Crystal	Space group	System	Theory	Result
CsCuO	Cmcm	-	the Bethe-Salpeter equation (on r²SCAN's bands)	lowest singlet exciton binding energy from the Bethe–Salpeter equation 0.506 eV; energy offset ΔE of the lowest optically bright exciton from the lowest singlet state 0.000 meV; total oscillator strength density of the lowest-lying bright exciton 1.42 per nm³; first bright exciton's oscillator strength in its most strongly absorbed polarisation 4.3 per nm³; ΔEST 45.1 meV
TaI3F6	P1	-	the Bethe-Salpeter equation (on r²SCAN's bands)	lowest singlet exciton binding energy from the Bethe–Salpeter equation 1.797 eV; energy offset ΔE of the lowest optically bright exciton from the lowest singlet state 555 meV; total oscillator strength density of the lowest-lying bright exciton 0.16 per nm³; first bright exciton's oscillator strength in its most strongly absorbed polarisation 0.5 per nm³; ΔEST 553.8 meV
BaSrNI	R-3m	gap: HSE06	the Bethe-Salpeter equation (on r²SCAN's bands)	lowest singlet exciton binding energy from the Bethe–Salpeter equation 0.223 eV
CsScGeCl6	F-43m	-	the Bethe-Salpeter equation (on r²SCAN's bands)	lowest singlet exciton binding energy from the Bethe–Salpeter equation 0.531 eV; ΔEST 388.1 meV